1. As-on-Ge defect in atomic layer 1 (site 2, next to 2 Ge and 2 Si atoms) of the Si$_{0.5}$Ge$_{0.5}$/amorphous Ti$_{0.50}$(Si,Ge)0.50 junction, sample 7: r2SCAN (VASP, relaxed) dopant segregation energy referenced to the bulk -0.581 eV, ΔSBH for electrons -0.439 eV, excess volume introduced by the dopant 0.715 Å^3
2. amorphous Pt$_{0.50}$Si$_{0.50}$ contact on Si (sample 3) with P at void site 3 of the film, next to 5 Pt and 3 Si atoms: a tunnelling model on r2SCAN (VASP, unrelaxed) decimal logarithm of the specific contact resistivity in ohm cm² -8.82
3. S-doped Cu Σ3(111) GB (substitution at the open site, vacancy at the compact site, 7-fold cell): PET-MAD (a learned potential, grain ang: 18, relaxed ang: 14) grain boundary segregation energy per defect -0.231 eV, grain boundary energy per unit area 0.318 J/m2, grain-boundary free volume 0.569 angstrom
4. Σ17(334) grain boundary in W with B in hole 1, in a 2-fold cell: PET-MAD (a learned potential) grain boundary segregation energy per defect -2.69 eV, grain boundary energy per unit area 1.58 J/m2, grain-boundary free volume 0.344 angstrom
5. oxygen on a monolayer of Zr on Nb on Zr(0001): PET-MAD (a learned potential) ΔE$_{ads}$(O, θ = 1/4 ML) -6.71 eV, ΔE$_{ads}$(O, 1/4 → 1/2 ML) -6.72 eV, O adsorption energy (θ = 1/2 → 1 ML) -6.66 eV, perpendicular O vibrational frequency at 1/4 ML 458 cm⁻¹
6. Pt migration along Si⁴⁺-O-Si⁴⁺ in amorphous SiO$_2$ (model A, across site 6, Si-O-Si angle 126°): HSE06 (CP2K, on relaxed structures) ΔE of the hop 0.504 eV, activation barrier E$_a$ for the diffusion jump 0.992 eV
7. O$_2$ on a Re(0001)-supported Pt monolayer at -2% strain with no preadsorbed species: r2SCAN (VASP) energy barrier for O$_2$ dissociation 0.41 eV, reaction energy for dissociative O$_2$ adsorption -0.837 eV, work function of the surface before the arrival of O$_2$ 5.00 eV
8. Pb diffusion via Si¹⁺–Si¹⁺–O at the Si(110)/SiO$_2$ interface (model A, entry 30, d(Si–Si) = 2.36 Å, ∠Si–O–Si = 143°) at strain ε = +4.0%: PET-MAD (a learned potential) ΔE$_f$ referenced to the same atom in the Si crystal 1.22 eV, ΔE of the hop 0.803 eV
9. amorphous SiO$_2$ model E with Ge moving along Si⁴⁺-O-Si⁴⁺ unit 31 (133° bridging angle): r2SCAN (CP2K, relaxed, test path: True) ΔE$_f$ referenced to the same atom in the Si crystal 3.68 eV, activation barrier E$_a$ for the diffusion jump 0.476 eV
10. B-on-Ge defect in atomic layer 2 (site 3, next to 1 Ge and 3 Si atoms) of the Si$_{0.5}$Ge$_{0.5}$/amorphous Ti$_{0.33}$(Si,Ge)0.67 junction, sample 1: PET-MAD (a learned potential, unrelaxed) dopant segregation energy referenced to the bulk 0.0694 eV
11. O* on the Hf monolayer of Hf/Pt/Zr(0001) with +2.2% applied strain: PET-MAD (a learned potential) ΔE$_{ads}$(O, θ = 1/4 ML) -7.58 eV, ΔE$_{ads}$(O, 1/4 → 1/2 ML) -7.10 eV, O adsorption energy (θ = 1/2 → 1 ML) -6.78 eV, perpendicular O vibrational frequency at 1/4 ML 437 cm⁻¹
12. atomic oxygen on the Rh(111) surface following a 30 L O$_2$ exposure at 600 K: r2SCAN (VASP, hop ceiling: 10) adsorption energy of the last O atoms added -1.55 eV, average adsorption energy E$_{ads}$ per oxygen adatom -1.91 eV